1. trigonal Ti2W7 (P-3m1), point defect Ta_W (next to 4 Ti and 10 W), sublattice concentration 1/28: r²SCAN density of states within about 0.4 eV of the Fermi energy 0.713 states/eV per atom
2. monoclinic Sr3Ga2Al2 (C2/m), point defect Zn_Al, sublattice concentration 1/8: r2SCAN+rVV10 density of states within about 0.4 eV of the Fermi energy 0.602 states/eV per atom
3. tetragonal PdNi5Se8 (I-4m2), point defect Pd_Ni (q = 0) (6-fold site), 28 atoms/cell: MGGAC density of states within about 0.4 eV of the Fermi energy 0.561 states/eV per atom
4. MAX-phase Mo2GaC, point defect Ta_Mo, sublattice concentration 1/16: r²SCAN density of states within about 0.4 eV of the Fermi energy 0.548 states/eV per atom
5. tetragonal Y2Pt3PdGe4 (P-4m2): r²SCAN density of states within about 0.4 eV of the Fermi energy 0.455 states/eV per atom
6. Fe8Co4Si3Ge (P-43m): HSE06 density of states within about 0.4 eV of the Fermi energy 0.346 states/eV per atom, spin polarization P close to the Fermi level -23.58 %, largest on-site spin moment 3.120 μ_B
7. trigonal Fe6BSi2 (P31m): GGA-PBEsol density of states within about 0.4 eV of the Fermi energy 0.711 states/eV per atom, spin polarization P close to the Fermi level -39.18 %, largest on-site spin moment 2.145 μ_B
8. hexagonal MoFeGa (P-62m): GGA-PBEsol (remark: doubtful: the average over energy may be far from the value at the Fermi level itself, and can even change the other way) density of states within about 0.4 eV of the Fermi energy 0.566 states/eV per atom